Compound & Space group & System & Method & Remark & Result & experiment \\
\hline
Si & Ia3̄ & - & PBE & - & crystal density 2.526 g/cm^3; average nearest-neighbor distance 2.334 Å; unit-cell edge length a 6.660 Å; smallest separation between any silicon atom and another atom 2.334 Å & density = 2.559 g/cm³ (Si-III (gamma), cubic, metastable, after pressure release), a = 6.64 Å (dense form, cubic) \\
lithium manganese oxide Li₂MnO₃ & C2/m & - & LDA & not the ground state; doubtful: it relaxed to a cell whose proportions differ from the given one's by over 8% & E_f -1.95 eV atom⁻¹ & - \\
tantalum telluride TaTe₂ & - & sheet & PBE & without LO-TO splitting & highest-frequency Γ mode without LO–TO splitting 202 cm⁻¹ & - \\
indium aluminum nitride InAl₅N₆ & P3m1 & P = 15 GPa & PBEsol+D3(BJ) & - & calculated min. direct gap 1.734 eV & - \\
molybdenum sulfide MoS₂ & - & sheet & PBE & - & conduction band minimum below the vacuum level 4.29 eV & - \\
TiRu2IrO8 & P2/m & +0.8% uniaxial strain along [100] & PBE & - & unit-cell edge length a 4.594 Å; b 3.109 Å; lattice parameter c 9.075 Å; crystal density 7.305 g/cm^3; average nearest-neighbor distance 1.978 Å; shortest Ru nearest-neighbour distance 1.963 Å & - \\
In₄PSb₃ & Pmm2 & - & MACE-MPA-0 (machine-learned potential) & - & lowest Γ-point phonon frequency excluding acoustic modes (imaginary reported as negative) 39.44 cm⁻¹ & - \\
K2NiF4-type RuSr₂O₄ & - & - & WC & - & mean density of states in a window of roughly ±0.2 eV centred on EF 0.479 states/eV per atom & - \\
intermetallic Ag₃Cu₃Sn₂ & Pm & (100) biaxial strain, ε = +2% & PBEsol & - & average volume per atom 16.5 Å³ per atom & - \\
SnNaFBr₂ & P4/mmm & - & PET-MAD-S 1.6 (machine-learned potential) & - & bulk modulus B 28 GPa & - \\
mercury magnesium sulfide HgMgS₂ & P3m1 & uniaxial [0001] strain of -2% & BLYP & - & calculated min. direct gap 0.829 eV & - \\
Ge₃Sn₃N₈ & Pm & - & PBE & - & shortest N nearest-neighbour distance 1.855 Å; maximum first-shell N–neighbour separation r_max 2.091 Å & - \\
tungsten molybdenum selenide WMoSe₄ & - & sheet & LDA (VWN) & - & calculated min. direct gap 1.468 eV & - \\
In₆Te₃SeS₂ & - & sheet & PBE & doubtful & ionization potential 5.59 eV & - \\
ZnZrN2 & Ima2 & - & PBE & - & CBM effective mass 0.88 m₀ & - \\
Ni₂GeSi & Pmn2₁ & (010) biaxial strain, ε = +2% & PBEsol & - & maximum first-shell Ni–neighbour separation r_max 2.787 Å; strain perpendicular to the (010) plane -1.718 % & - \\
potassium lanthanum hafnium oxide KLaHf₂O₆ & P4/mmm & P = 1.5 GPa & r²SCAN+D3(BJ)-ATM & without LO-TO splitting & highest-frequency Γ mode without LO–TO splitting 799 cm⁻¹ & - \\
CaZrO2Se & Amm2 & on the lattice of CaTiO2Se & PBE & - & average nearest-neighbor distance 2.290 Å; average of the 2 shortest interatomic distances from the Zr site 2.008 Å & - \\
Al₂PCl & R3̄m & - & PET-OMat-S (machine-learned potential) & - & elastic stiffness coefficient c11 76.18 GPa; elastic stiffness coefficient c12 34.04 GPa; elastic stiffness coefficient c13 35.72 GPa; elastic stiffness coefficient c33 78.41 GPa; elastic stiffness coefficient c44 -1.46 GPa & - \\
LiH₂OCl & Cmcm & (100) biaxial strain, ε = +1.5% & PBE & - & strain-induced change in total energy 0.856 meV/atom; average in-plane stress (σxx + σyy)/2 (tensile > 0) 0.775 GPa & - \\
AuCuSn2 & Pmma & - & PBEsol & - & average volume per atom 20.6 Å³ per atom & - \\
HfTi3O8 & C2/m & - & CHGNet 0.3.0 (machine-learned potential) & - & average volume per atom 11.2 Å³ per atom & - \\
bcc Sr & - & - & PET-MAD-S 1.6 (machine-learned potential) & - & G_VRH 4.42 GPa; modulus of elasticity (Hill average) 12.09 GPa; elastic stiffness coefficient c11 15.91 GPa; elastic stiffness coefficient c12 14.91 GPa; elastic stiffness coefficient c44 12.43 GPa; isotropic Poisson ratio (VRH) 0.368 & Sr (Fm-3m): shear modulus = 6.03 GPa; Sr (fcc, Fm-3m): Young's modulus = 15.7 GPa (300 K, annealed), Poisson's ratio = 0.28 (polycrystal, derived from measured elastic moduli) \\
NiSbSe₄ & P2/m & - & TPSS & - & mean density of states in a window of roughly ±0.2 eV centred on EF 0.468 states/eV per atom & - \\